Simulation summary

## SiH₂I on CoSi(100) (Co/Si termination) precovered by N,N′-diisopropylacetamidinate at 1.3 per nm², 1.56 nm² cell, iPr-amd: N,N'-diisopropylacetamidinate
RPBE//rev-vdW-DF2 results
remark: the same calculation in rev-vdW-DF2 missed its lab check on clean surfaces
formation energy (against SiH4(g), HI(g) and H2(g)): -1.48 eV

## O vacancy with added 2 H near the interface of SiO2 on the polar faces of 4H-SiC, 2.6 Å into a-SiO₂ from interface 1, SiO₂/4H-SiC(0001) (Si face)
r2SCAN results
remark: one site in one model; not checked against measurements
binding energy (positive if bound) relative to 2 free H atoms (charge 0 before and after): 5.19 eV
binding energy (positive if bound) relative to 2 free H atoms (Fermi level at mid-gap of 4H-SiC): 5.19 eV
binding energy (positive if bound) relative to 2 free H atoms (Fermi level at the CBM of 4H-SiC): 5.19 eV

## α-quartz SiO₂ (No. 154), nearest-neighbor P_{Si}–Hᵢ pair, overall spin moment 0 μB when the defect charge is 0, 1 μB when it is -1
DD-r2SCAN + one-dimensional multiphonon theory with HSE06 coupling results
remark: one charge is never the lowest (negative U); one vibration describes it poorly; from an extrapolated curve; such values missed their lab check badly, and real capture can be far faster
direct multiphonon capture cross-section at 300 K (electron capture at charge 0): 1.2e-20 cm²

## the reaction SiH4* → SiH3* + H* on Si-terminated NbSi2(10-12) precovered with 13.7 Si per nm², 1.53 nm² cell
harmonic transition-state theory on RPBE//rev-vdW-DF2 results
remark: the layer has a lower arrangement that the search missed
log10 of the backward rate constant in s⁻¹ (300 °C, per site at unit coverages): -1.6
log10 of the reaction probability per collision from the gas (300 °C): -10.5

## NiSi₂ (No. 225), Ca diffusion by exchange with a vacancy, occupying the Si lattice site, associated with a missing Si atom
r2SCAN results
remark: not checked against measurements; activation energies built on it missed their lab check
migration barrier (in all three dimensions): 2.08 eV
top of the highest hop in which the guest moves (above the lowest guest-vacancy pair): 2.08 eV

## H-passivated Si(100)-2×1 (one H on every dimer atom) after H-to-Br exchange at an areal density of 0.8 nm⁻², recoil ejection of SiBr from the surface, T = 0 K, supercell area 1.18 nm², one trajectory following a 19.06 eV outward normal recoil of the whole SiBr species, with its Si atom 2.08 Å deeper than the topmost atom and 3 Si–Si bonds to the surface
r2SCAN molecular dynamics results
angle of its flight from the normal (as the Si comes clear): 39 degrees
kinetic energy of its lateral motion (as the Si comes clear): 0.25 eV
kinetic energy of the slab (as the Si comes clear): 0.79 eV
largest displacement in the slab (as the Si comes clear): 0.89 Å

## NaCl (No. 225), pure shear stress on the (110) plane in the [11̄0] direction
r2SCAN results
remark: past the first instability in r2SCAN
shortest Na-Cl distance (among the unstrained crystal's neighbours, at the highest stress): 2.65 Å
longest Na-Cl distance (among the unstrained crystal's neighbours, at the highest stress): 3.22 Å

## fluorinated wurtzite ZnO(10-10), with 11.9 F per nm², ligand transfer F* + MoO2Cl2 → Cl* + MoO2FCl, which hands Cl to a top Zn atom (originally bonded to 4 F and 1 O), 1.34 nm² cell
RPBE//r2SCAN+rVV10 results
remark: not checked against measurements; includes a rearrangement after desorption; other bonds change too; the surface is metastable, as it has a lower form
desorption energy of the gaseous product: -1.23 eV

## monoclinic HfO₂, nearest-neighbor In_{Hf}–Va_{O} pair, most stable configuration of each charge state
HSE06 results
remark: not checked against measurements
change in formation energy at a hydrostatic volume change of -1.5% (charge -1, Fermi level at the valence band top): 23 meV
change in formation energy at a hydrostatic volume change of +1.5% (charge -1, Fermi level at the valence band top): -23 meV
change in formation energy at -2% biaxial strain in the (001) plane (charge -1, Fermi level at the valence band top): 35 meV
change in formation energy at +2% biaxial strain in the (001) plane (charge -1, Fermi level at the valence band top): -61 meV
change in formation energy at -1% strain under uniaxial stress along [100] (charge -1, Fermi level at the valence band top): 13 meV
change in formation energy at +1% strain under uniaxial stress along [100] (charge -1, Fermi level at the valence band top): -19 meV

## cubic diamond (C), nearest-neighbor Al_{C}–B_{C} pair, charge +1, spin 1/2, about Cs symmetry, nucleus: Al with 3 C at 1.80 to 1.84 Å and 1 B at 1.92 Å, part of the defect, 1.84 Å from the atom with the most spin
r2SCAN on HSE06 geometries results
remark: probably depends on the cell's size; the isotropic part lacks core polarization
isotropic ²⁷Al hyperfine coupling a: -30.2 MHz
axial ²⁷Al hyperfine coupling b (A∥ = a + 2b): 13.6 MHz

## interstitial H near the Al₂SiO₅/GaN(0001) interface, within GaN at 1.8 Å from interface 1, formed by its Ga face (0001) and Al₂SiO₅, bonding changes from 1 N at charge +1 to 1 Ga at charge -1
HSE06 results
remark: one site in one model; the H stays a proton, with its electrons on the stack's own atoms; this method missed its lab check
isotropic Ga-69 hyperfine coupling of the atom with the most spin (charge state 0): 1768.2 MHz

## single adsorbed iridium atom on (111)-oriented platinum strained 3% in biaxial tension
RPBE results
remark: the same calculation in r2SCAN+rVV10 missed its lab check on metal adatoms; the program warned about an electronic state; functionals disagree on its spin
adsorption energy from the free atom (negative if bound): -4.917 eV

## the aqueous cleavage of the Si-N bond of Si(NHSiH3)2(NH2)-NH2 (a cluster model of silicon nitride) by H3PO4 with H3O⁺, 3 further explicit waters, etchant at 1 mol/L, its parts already together, associative path
PBE0-D3(BJ)/SMD//B3LYP-D4 results
remark: this method missed its lab check; ωB97M-V's Si-N barriers are far below those from measured etch rates
Gibbs energy barrier at 25 °C (largest rise from the reactants or any minimum reached first): 27.4 kJ/mol
log10 of the Eyring rate per bond in s⁻¹ (25 °C, 1 mol/L of preassociated etchant): 8.0

## an extra Ta atom in amorphous In2O3, charge +5, mean over cells
HSE06 on r2SCAN geometries results
remark: not checked against measurements; a learned potential made the glass; a saddle is unconfirmed; a lower path may be missing
barrier to migrate 10 Å from its lowest site: 7.37 eV

## pristine Mo(110) slab, band of the symmetric Mo-C stretch of CH2 bonded to C and three Mo (mixed with the skeletal bend at CH2 bonded to C and three Mo; skeletal bend at Mo bonded to C and 10 Mo; one mode per cell) at the reacting site before the step Et* → CH2=CH2* + H* (earlier: Et is adsorbed alone), slab model with a cell area of 1.1 nm²
r2SCAN+rVV10 results
remark: not checked against measurements
infrared intensity (per cell, field normal to the surface): 0.0 km/mol

## an O vacancy with added F near the interface of amorphous ZrO2 on amorphous Al2O3, 0.1 Å into the amorphous Al2O3 from interface 1
TASK results
remark: one site in one model; one charge is only metastable; the same calculation in HSE06 missed its lab check
transition level above valence band of amorphous ZrO2 (0/-1): 4.82 eV

## Al(CH₃O)(CH₃)₂ on Al-terminated D0₂₃-ZrAl₃(110)
detailed balance with unit sticking on r2SCAN+rVV10//rev-vdW-DF2 results
remark: the same calculation in rev-vdW-DF2 missed its lab check on binding energies; some starts fell apart, so it may be short-lived
log10 of the desorption rate constant in s⁻¹ (200 °C): -3.5
log10 of the desorption rate constant in s⁻¹ (300 °C): 0.3
log10 of the desorption rate constant in s⁻¹ (400 °C): 3.0

## hydroxylated α-Al2O3(0001), with 15.3 bridging OH per nm², band of the O-H stretch of OH bonded to two Al (2 modes per cell) at the reacting site after the step O-H* + O-SiMe2(NMe2)* → (O)2SiMe2* + HNMe2 (earlier: SiMe2(NMe2)2 binds at O-H and loses NMe2 as HNMe2), 1.4 nm² cell
rev-vdW-DF2 results
remark: the product may have lower forms
mean length of the stretching bonds: 0.968 Å

## Si(OEt)4 adsorbed on fluorinated rutile TiO2(110), with 5.2 terminal F and 5.2 bridging F per nm², adsorbed as the whole molecule, 0.87 per square nanometre
rev-vdW-DF2//r2SCAN+rVV10 results
remark: not checked against measurements; depends on the slab's thickness; the surface is metastable, as it has a lower form; a bond of the surface opens
adsorption energy (negative if bound): -1.54 eV

## reaction Ni(iPr-dad)2* → Ni(CH3CH(CH3)NCHCHNC(CH3)CH3)(iPr-dad)* + H* on Ni/Si-terminated NiSi(111) precovered with 3.9 I per nm², 1.54 nm² cell, iPr-dad: 1,4-diisopropyl-1,4-diazabutadiene
optB88-vdW//rev-vdW-DF2 results
remark: the same calculation in rev-vdW-DF2 missed its lab check on clean surfaces' barriers
activation barrier from the adsorbed reactant: 0.64 eV

## an O vacancy with added F near the interface of SiO2 on relaxed Si0.5Ge0.5(001), 0.0 Å into the amorphous SiO2 from interface 1
HISS results
remark: one site in one model; its depth differs with its charge; not checked against measurements
binding energy (positive if bound) relative to a free F atom (charge 0 before and after): 3.76 eV
binding energy (positive if bound) relative to a free F atom (charge -1 before and after): 6.76 eV
binding energy (positive if bound) relative to a free F atom (Fermi level at the CBM of Si0.5Ge0.5): 4.16 eV

## bare Ni(111), ordered monolayer of the thiol C12H10S (R-SH → RS* + ½ H2, R = biphenyl-4-yl), 3.85 molecules per nm², 2 per cell
BEEF-vdW on rev-vdW-DF2 geometries results
remark: not checked against measurements
reaction energy per molecule (from the uncoated surface and the gas, negative if favourable): -1.67 eV
work function of the uncoated surface: 5.27 eV

## zinc-blende Si₀.₅Ge₀.₅, nearest-neighbor P_{Ge}–Oᵢ pair, an ordered alloy, charge 0, spin 1/2, about Cs symmetry, nucleus: Si with 1 P at 2.31 Å and 3 Ge at 2.39 to 2.41 Å, 2.31 Å from the atom with the most spin
PBEsol on HSE06 geometries results
remark: this charge is never the stable one; probably depends on the cell's size; sensitive to the k-mesh
net spin on the atom (in its Voronoi cell): 0.039 electrons

## amorphous In-Zn oxide (In:Zn = 5:1), O atom (bonded to 4 In; to 3 In without the defect; 3.94 Å from the defect) at an O vacancy (charge +2; the missing O was bonded to 4 In; nearest metals In at 2.1 Å, In at 2.4 Å, In at 2.6 Å, In at 3.1 Å and In at 3.1 Å)
HSE06 on r2SCAN geometries results
remark: such values missed their lab check; a learned potential made the glass
quadrupole coupling C_Q of ¹⁷O: -2.45 MHz

## bixbyite Y₂O₃, nearest-neighbor F_{O}–Zr_{Y} pair, most stable configuration of each charge state
r2SCAN results
remark: the supercell may bias an open shell's anisotropy; not checked against measurements
slope of the formation energy with tensile biaxial strain in the (001) plane (charge -1, Fermi level at the valence band top, minimum over orientations): -56 meV/%
slope of the formation energy with tensile biaxial strain in the (001) plane (charge -1, Fermi level at the valence band top, maximum over orientations): -18 meV/%
slope of the formation energy with tensile strain under uniaxial stress along [110] (charge -1, Fermi level at the valence band top, minimum over orientations): -45 meV/%
slope of the formation energy with tensile strain under uniaxial stress along [110] (charge -1, Fermi level at the valence band top, maximum over orientations): 22 meV/%

## α-Ga2O3 (R-3c) with Zr on 3.12% of the Ga sites (1.3×10²¹ cm⁻³), periodic array of neutral dopants, at the undoped r2SCAN lattice, no spin-orbit coupling
TASK on r2SCAN geometries results
remark: not checked against measurements
Fermi level above the conduction band edge (undoped host with as many electrons in rigid bands): 1.208 eV
density of states at the Fermi level (undoped host with as many electrons in rigid bands): 2e+21 per eV per cm³

## thermal ALD of Co on Co(0001) from Co(iPr-amd)2, then O2, then CH3OH, doses: 10 Pa for 2 s then 100 Pa for 10 s then 100 Pa for 10 s, with 5 s purges, iPr-amd: N,N'-diisopropylacetamidinate
a mean-field microkinetic model on optB88-vdW//rev-vdW-DF2 (worse than guessing on published processes) results
remark: this model missed its lab check; the precursor already loosens a ligand as it lands; the model has no sink for the precursor's carbon, so any that stays limits growth; saturation is unsure, as dense layers rebuild the surface; self-limited growth
net Co growth per cycle (300 °C): 0.33 atoms/nm²
net Co growth per cycle (400 °C): 0.49 atoms/nm²

## a-In-Ga-O (cation ratio In:Ga = 1:2), O atom (bonded to 1 In and 2 Ga; 2.54 Å from the defect) at an O vacancy holding one H (charge +1; as H on metal; the missing O was bonded to 1 In and 2 Ga; nearest metals Ga at 1.8 Å, Ga at 1.9 Å, In at 2.1 Å, Ga at 3.0 Å and Ga at 3.3 Å)
HSE06 on r2SCAN geometries results
remark: such values missed their lab check; a learned potential made the glass
quadrupole coupling C_Q of ¹⁷O: 4.75 MHz

## HfN (No. 225), Pd diffusion by exchange with a vacancy, occupying the Hf lattice site, associated with a missing Hf atom
optB86b-vdW on r2SCAN geometries results
remark: the same calculation in r2SCAN missed its lab check
activation energy of diffusion at a fixed vacancy concentration: 2.99 eV

## amorphous Al2O3 on amorphous InGa3Zn2O8, Al atom (bonded to 5 O at 1.79 to 2.02 Å; bonded to the added O; 2.6 Å into the amorphous Al2O3 from the interface) at interstitial O (charge +1; spin moment 1 μB; 2.2 Å into the amorphous Al2O3 from the interface) in a stack
HSE06 results
remark: one small model of the interface; includes a wider rearrangement of the stack
intrinsic-atomic-orbital (IAO) charge of Al (ground state): 1.30 e

## bare Ta(110), surface Ta atom (bonded to 10 Ta, and to Cl of the adsorbate; level with the adsorbate-free surface's top heavy atom; one of 4 alike) beside the adsorbed product of the step BCl3 → BCl2* + Cl*, coverage 0.81 per nm²
RPBE ΔSCF on r2SCAN+rVV10 geometries results
remark: its lab check passed, but had no case like this; the product may have lower forms
core-level Ta 4f7/2 binding energy (from the Fermi level, calibrated to one measured line): 22.00 eV
core-level Ta 4f7/2 binding-energy shift (relative to the substrate's own line): 0.43 eV

## diamond (Fd-3m) with Te on 1.56% of the C sites (2.8×10²¹ cm⁻³), periodic array of neutral dopants, at the undoped r2SCAN lattice, site symmetry 3m, no spin-orbit coupling
LAK on r2SCAN geometries results
remark: not checked against measurements; another form is close in energy, and other methods may prefer it; one dopant per cell can't show mixed charge states
number of free carriers per dopant in the host's bands: 0.00